r²SCAN gives MoRh₅Ti₆ (Cmmm, orthorhombic) a density ρ of 8.39 g/cm^3, an energy relative to competing phases of 8 meV/atom, an atomisation energy per atom of 5.83 eV/atom and a density of states at the Fermi level of 0.90 per eV per atom.
r2SCAN+rVV10 predicts that Al₄Ca (I4/mmm, tetragonal) has a density ρ of 2.35 g/cm^3, an energy relative to competing phases of 8 meV/atom, an atomisation energy per atom of 3.65 eV/atom and a density of states at the Fermi level of 0.29 per eV per atom. When Al4Ca (phase not stated) is measured, the density is 2.33 g/cm³ (X-ray density).
r²SCAN gives ordered Ta₀.₅Nb₀.₅ (Cmmm, orthorhombic) a density ρ of 12.61 g/cm^3, an energy relative to competing phases of 9 meV/atom, an atomisation energy per atom of 7.15 eV/atom and a density of states at the Fermi level of 1.34 per eV per atom.
GGA-PBEsol gives CeMgSn (Pnma, orthorhombic) a density ρ of 6.01 g/cm^3, an energy relative to competing phases of 34 meV/atom and a density of states at the Fermi level of 2.97 per eV per atom.
r²SCAN gives ordered YTe₀.₅Se₀.₅ (R3m, rhombohedral) a density ρ of 6.00 g/cm^3, an energy relative to competing phases of 15 meV/atom, an atomisation energy per atom of 5.07 eV/atom and a density of states at the Fermi level of 0.10 per eV per atom.
r2SCAN+rVV10 gives HgK₆S₄ (P6₃mc, hexagonal) a density ρ of 2.87 g/cm^3, an energy relative to competing phases of -29 meV/atom and an atomisation energy per atom of 2.87 eV/atom.
r2SCAN+rVV10 predicts that BCa₃O₃Sb (P6₃/mmc, hexagonal) has a density ρ of 3.47 g/cm^3, an energy relative to competing phases of -37 meV/atom and an atomisation energy per atom of 5.67 eV/atom.
r²SCAN gives B2 GaRu (Pm3̄m, cubic) a density ρ of 10.52 g/cm^3, an energy relative to competing phases of 7 meV/atom, an atomisation energy per atom of 4.88 eV/atom and a density of states at the Fermi level of 0.88 per eV per atom.